Calculated properties

double perovskite Cs2AgAsCl6 by r2SCAN, averaged at 300 K => average hole effective mass 0.45 mₑ